First-principles data

an adatom of I on free-standing monolayer h-BN
functional: DFT-HSE06
remark: such values missed their lab check
transition level above valence band (+1/0): -0.35 eV
transition level relative to the vacuum level (+1/0): -6.92 eV
transition level above valence band (0/-1): 2.78 eV
transition level relative to the vacuum level (0/-1): -3.79 eV

Te-for-S substitution in a freestanding 1T-phase HfS$_2$ monolayer
functional: DFT-HSE06
remark: one charge is never the lowest in HSE06 (negative U); such values missed their lab check
transition level above valence band (+2/+1): 0.19 eV
transition level below conduction band (+2/+1): 1.99 eV
transition level relative to the vacuum level (+2/+1): -6.86 eV

periclase (magnesium oxide), As interstitial
functional: G₀W₀@r²SCAN + r²SCAN relaxation energies
remark: a lower state may be missing; the host's gap may be too narrow; not converged with the cell's size; not checked against measurements
transition level above valence band (+1/-1): 4.68 eV

ordered Ge$_{0.25}$Si$_{0.75}$ in P$\bar{4}$m2, substitutional I impurity at the Ge site, alloy with an ordered atomic arrangement
functional: G₀W₀@r²SCAN + r²SCAN relaxation energies
remark: a charge may not be stable; not converged with the cell's size; not checked against measurements
transition level above valence band (+2/+1): 0.34 eV

Ag on Mo's site in free-standing monolayer 2H-MoS2
functional: rev-vdW-DF2
remark: such values missed their lab check
transition level above valence band (+1/0): 0.29 eV
transition level below conduction band (+1/0): 1.44 eV
transition level relative to the vacuum level (+1/0): -5.87 eV
transition level above valence band (0/-1): 1.39 eV
transition level below conduction band (0/-1): 0.34 eV
transition level relative to the vacuum level (0/-1): -4.77 eV

α-AlF3 in R-3c, W on Al's site
functional: r²SCAN with HSE06 band edges
remark: spin-orbit coupling matters here, and is left out; less sure for a partly filled d or f shell; an unsure finite-size correction; the carriers may be the host's own; a charge may not be stable; the host's gap may be too narrow
transition level above valence band (+3/+2): 1.56 eV
transition level below conduction band (+3/+2): 8.95 eV

diamond cubic Si in Fd-3m, Al on Si's site next to Ga on Si's site, in its lowest form at each charge
functional: DD-r²SCAN
transition level above valence band (0/-1): 0.40 eV
pressure coefficient of the transition level's height above the valence band (0/-1): -9 meV/GPa
pressure coefficient of the transition level's depth below the conduction band (0/-1): -9 meV/GPa

zinc blende gallium arsenide in F$\bar{4}$3m, Ru interstitial
functional: DFT-HSE06
remark: a lower state may be missing; spin-orbit coupling matters here, and is left out; less sure for a partly filled d or f shell; this method missed its lab check
transition level above valence band (+1/0): 0.58 eV
transition level below conduction band (+1/0): 0.78 eV

alpha-aluminum oxide, substitutional B impurity at the O site
functional: G₀W₀@r²SCAN + r²SCAN relaxation energies
remark: an unsure finite-size correction; the host's gap may be too narrow; not converged with the cell's size; not checked against measurements
transition level above valence band (+5/+3): 2.86 eV
transition level above valence band (+3/+2): 4.28 eV
transition level above valence band (-2/-3): 8.48 eV

4H-silicon carbide, substitutional W impurity at the Si site, most stable geometry for each charge state
functional: DD-r²SCAN
remark: not checked against measurements
transition level above valence band (+2/+1): 1.12 eV
pressure coefficient of the transition level's height above the valence band (+2/+1): 6 meV/GPa
pressure coefficient of the transition level's depth below the conduction band (+2/+1): -3 meV/GPa

ordered Hf$_{0.5}$Zr$_{0.5}$O$_2$ in Cmmm, substitutional F impurity at the O site, Wyckoff 4g, CN = 1 (Hf) + 2 (Zr), ⟨d⟩ = 2.10 Å
functional: DFT-HSE06
remark: a lower state may be missing; a charge may not be stable; the carriers may be the host's own; the host's gap may be too narrow; this method missed its lab check
transition level above valence band (0/-1): 5.25 eV
transition level below conduction band (0/-1): 0.06 eV

InGaZnO4 in P2/m, N on O's site, with its cations ordered, on the O site with 2 Ga + 2 Zn neighbours at a mean 1.99 Å, net spin 2 μB at charge +3 and 1 μB at charge +2
functional: DFT-HSE06
remark: one charge is never the lowest (negative U); the spin is unsure; an unsure charge correction
transition level above valence band (+3/+2): 1.05 eV
transition level below conduction band (+3/+2): 1.97 eV

argutite (germania), substitutional W impurity at the Ge site, most stable geometry for each charge state
functional: DFT-r2SCAN
remark: one charge would lose its carrier to a band; not checked against measurements
transition level above valence band (+1/0): 2.61 eV
pressure coefficient of the transition level's height above the valence band (+1/0): 9 meV/GPa
pressure coefficient of the transition level's depth below the conduction band (+1/0): 43 meV/GPa

monoclinic zirconium dioxide in P2$_1$/c, As interstitial
functional: DD-RSH-CAM
remark: a lower state may be missing; an unsure finite-size correction; this method missed its lab check
transition level above valence band (+5/+3): 2.07 eV
transition level below conduction band (+5/+3): 4.22 eV

C on S's site beside a vacancy of S across the layer in free-standing monolayer 2H-WS$_2$
functional: DFT-HSE06
remark: such values missed their lab check
transition level above valence band (+1/0): -0.21 eV
transition level below conduction band (+1/0): 2.57 eV
transition level relative to the vacuum level (+1/0): -6.33 eV
transition level above valence band (0/-1): 1.94 eV
transition level below conduction band (0/-1): 0.42 eV
transition level relative to the vacuum level (0/-1): -4.17 eV

Ir substitutional at the Mo site of freestanding single-layer 2H-MoTe$_2$
functional: rev-vdW-DF2
remark: such values missed their lab check
transition level above valence band (0/-1): 1.23 eV
transition level below conduction band (0/-1): -0.12 eV
transition level relative to the vacuum level (0/-1): -3.85 eV

cubic STO in Pm$\bar{3}$m, substitutional Cu impurity at the Sr site
functional: DFT-HSE06
remark: less sure for a partly filled d or f shell; the host's gap is unsure; this method missed its lab check
transition level above valence band (+1/0): 1.02 eV
transition level below conduction band (+1/0): 2.31 eV
transition level above valence band (0/-1): 2.54 eV
transition level below conduction band (0/-1): 0.79 eV

wurtzite AlN in P63mc, vacancy of N, net spin 1 μB at charge +2 and 0 μB at charge +1
functional: HISS
remark: this method missed its lab check
transition level above valence band (+2/+1): 1.49 eV
transition level below conduction band (+2/+1): 5.13 eV

cobalt adatom on a free-standing trigonal-prismatic (2H) MoSe$_2$ monolayer
functional: dielectric-dependent range-separated hybrid r²SCAN
remark: the defect holds the carrier little better than the perfect sheet does; such values missed their lab check
transition level above valence band (0/-1): 2.46 eV
transition level below conduction band (0/-1): -0.03 eV
transition level relative to the vacuum level (0/-1): -3.52 eV

α-quartz silica, substitutional C impurity at the O site, total magnetization (μB): 0 for q = +2, 1 for q = +1
functional: DFT-HSE06
remark: one charge is never the lowest (negative U)
transition level above valence band (+2/+1): 2.25 eV
transition level below conduction band (+2/+1): 5.57 eV

polar orthorhombic hafnia in Pca2$_1$, C interstitial
functional: DFT-HSE06
remark: a lower state may be missing; the host's gap may be too narrow; this method missed its lab check
transition level above valence band (+4/+2): 2.63 eV
transition level below conduction band (+4/+2): 3.44 eV

rhombohedral LaAlO3 in R-3c, vacancy of O, in its lowest form at each charge
functional: DFT-r2SCAN
remark: not checked against measurements
transition level above valence band (+2/+1): 2.73 eV

LiNbO3-type lithium tantalate, substitutional B impurity at the Ta site
functional: DD-RSH-CAM
remark: the carriers may be the host's own; a charge may not be stable
transition level above valence band (+4/+3): 1.00 eV
transition level below conduction band (+4/+3): 5.63 eV

wurtzite indium nitride in P6$_3$mc, C interstitial
functional: HSE06 + a hydrogenic model with r²SCAN's band mass
remark: an unsure finite-size correction; a lower state may be missing; this method missed its lab check
transition level above valence band (+1/0): 0.68 eV
transition level below conduction band (+1/0): 0.00 eV

2H-tungsten diselenide, substitutional Bi impurity at the W site
functional: r²SCAN+rVV10 with HSE06 band edges
remark: spin-orbit coupling matters here, and is left out; a charge may not be stable; a lower state may be missing; this method missed its lab check
transition level above valence band (-1/-2): 1.22 eV
transition level below conduction band (-1/-2): 0.28 eV

β-Si3N4 in P63/m, interstitial C, in its lowest form at each charge
functional: DFT-HSE06
remark: not checked against measurements
transition level above valence band (-1/-2): 3.42 eV
pressure coefficient of the transition level's height above the valence band (-1/-2): 19 meV/GPa
pressure coefficient of the transition level's depth below the conduction band (-1/-2): -6 meV/GPa

α-gallium(III) oxide in R$\bar{3}$c, substitutional Ag impurity at the Ga site
functional: r²SCAN with HSE06 band edges
remark: less sure for a partly filled d or f shell; the host's gap may be too narrow
transition level above valence band (+2/+1): 1.16 eV
transition level below conduction band (+2/+1): 3.47 eV
transition level above valence band (+1/0): 1.59 eV
transition level below conduction band (+1/0): 3.05 eV
transition level above valence band (0/-1): 2.78 eV
transition level below conduction band (0/-1): 1.85 eV

cristobalite-like GeSe2 in I-42d, interstitial Si
functional: DD-RSH-CAM
remark: a lower state may be missing; a charge may not be stable; this method missed its lab check
transition level above valence band (-1/-2): 1.89 eV
transition level below conduction band (-1/-2): 0.98 eV
transition level above valence band (-2/-4): 2.81 eV
transition level below conduction band (-2/-4): 0.06 eV

substitutional In on the Bi site in freestanding BiOCl monolayer
functional: r²SCAN+rVV10
remark: one charge is never the lowest in HSE06 (negative U); such values missed their lab check
transition level above valence band (0/-1): 3.04 eV
transition level below conduction band (0/-1): 0.16 eV
transition level relative to the vacuum level (0/-1): -4.67 eV
transition level above valence band (-1/-2): 2.90 eV
transition level below conduction band (-1/-2): 0.30 eV
transition level relative to the vacuum level (-1/-2): -4.81 eV

H on Se's site in free-standing monolayer 1T-PtSe2
functional: DFT-HSE06
remark: such values missed their lab check
transition level above valence band (+1/0): 0.57 eV
transition level below conduction band (+1/0): 1.41 eV
transition level relative to the vacuum level (+1/0): -5.57 eV
transition level above valence band (0/-1): 1.28 eV
transition level below conduction band (0/-1): 0.70 eV
transition level relative to the vacuum level (0/-1): -4.85 eV

hawleyite (cadmium sulphide), substitutional Ru impurity at the Cd site
functional: r²SCAN with HSE06 band edges
remark: less sure for a partly filled d or f shell
transition level above valence band (+2/+1): 0.84 eV
transition level below conduction band (+2/+1): 1.27 eV
transition level above valence band (+1/0): 1.36 eV
transition level below conduction band (+1/0): 0.75 eV

an adatom of H on free-standing monolayer MoSi2N4
functional: r²SCAN+rVV10
remark: such values missed their lab check
transition level above valence band (+1/-1): 1.01 eV
transition level below conduction band (+1/-1): 0.89 eV
transition level relative to the vacuum level (+1/-1): -4.46 eV